Calculated properties

Compound, Symmetry, System, Method, Specific surface energy [J m-2]
(010) Zr(AsO₄)F surface, C2/m, "outermost layer O, subsurface ZrAsO₂F", r2SCAN meta-GGA, 0.53
Zr₂Nb₂C₃ (zirconium niobium carbide), C2/m, "(201̄) facet, outermost layer Zr, subsurface C", r2SCAN meta-GGA, 2.82
(110) SnB₂S₄ surface, P2₁/c, "outermost layer SnB, subsurface SnS", r2SCAN meta-GGA, 0.21
MgMo₂O₇ (magnesium molybdenum oxide), P2₁/c, "(112̄) facet, outermost layer O (out of 3 O), subsurface O (out of MoO₂), a half layer of O, O, MoO (out of MoO₂), MoO, 2 O (out of 3 O) and MgO", r2SCAN meta-GGA, 0.35
(120) NaEuAsS₄ surface, Ama2, "outermost layer a half layer of S, subsurface a half layer of EuS₂, a half layer of S and As", r2SCAN meta-GGA, 0.33
Th₂Ge (thorium germanide), I4/mcm, "(100) facet, outermost layer Th, subsurface Ge", r2SCAN meta-GGA, 1.64
Nb₅Si₃ (niobium silicide), P6₃/mcm, "(101̄0) facet, outermost layer Si, subsurface Nb", r2SCAN meta-GGA, 2.31
YWN₂ (yttrium tungsten nitride), Pnma, "(001) facet, outermost layer N, subsurface W", r2SCAN meta-GGA, 2.13
BaLaCuO₃ (barium lanthanum copper oxide), Cmcm, "(100) facet, outermost layer BaLaCuO₃, subsurface BaLaCuO₃", r2SCAN meta-GGA, 0.79
(112̄2) Sc₅Ge₃S surface, P6₃/mcm, "outermost layer Ge, subsurface 2 Sc", r2SCAN meta-GGA, 1.17
Y₃Zn₄Si₄ (yttrium zinc silicide), Immm, "(010) facet, outermost layer Y₃Zn₄Si₄, subsurface Y₃Zn₄Si₄", r2SCAN meta-GGA, 1.42
Sr₃In₂P₄ (strontium indium phosphide), Pnnm, "(100) facet, outermost layer a half layer of Sr, subsurface In", r²SCAN+rVV10, 0.74